According to HSE06, Au₈Hf₂Zn [C2/m, no. 12] has a density of states within about 0.4 eV of the Fermi energy of 0.248 states/eV per atom. According to PBEsol, the neutral Ti(Nb) defect in N₄NbTi₄ [I4/m, no. 87] (calculated in a cell of 36 atoms) has a density of states within about 0.4 eV of the Fermi energy of 0.458 states/eV per atom. At the r²SCAN level, the neutral V(Rh) defect in Ca₂Pt₃Rh [R3̄m, no. 166] (calculated in a cell of 24 atoms) shows a density of states within about 0.4 eV of the Fermi energy of 0.514 states/eV per atom. According to N12, ordered Ge₀.₅SiSn₀.₅C [P6₃mc, no. 186] (remark: doubtful) has a density of states within about 0.4 eV of the Fermi energy of 0.126 states/eV per atom. According to HSE06, MgY₂Zn₄ [C2/m, no. 12] has a density of states within about 0.4 eV of the Fermi energy of 0.454 states/eV per atom, a Hill-averaged shear modulus GH of 38.30 GPa, a VRH-averaged elastic modulus E of 95.53 GPa, a Poisson's ratio (Hill) of 0.247, a vL (polycrystal) of 4.603 km/s and a transverse sound velocity vt of the polycrystalline aggregate of 2.668 km/s. According to r²SCAN, LaLiRhSi₂ [F222, no. 22] has a density of states within about 0.4 eV of the Fermi energy of 0.550 states/eV per atom, a Hill-averaged shear modulus GH of 54.12 GPa, a VRH-averaged elastic modulus E of 138.5 GPa, a Poisson's ratio (Hill) of 0.280, a vL (polycrystal) of 5.586 km/s and a transverse sound velocity vt of the polycrystalline aggregate of 3.089 km/s. According to r²SCAN, the Ge(Sb) defect in As₂CuSb [I4̄2d, no. 122] (1 out of 8) has a density of states within about 0.4 eV of the Fermi energy of 0.178 states/eV per atom. At the r²SCAN level, Co2Pt3Ni [P1] shows a density of states within about 0.4 eV of the Fermi energy of 0.818 states/eV per atom, a spin polarization around the Fermi energy of -59.13 % and a maximum local spin moment of 2.145 μ_B.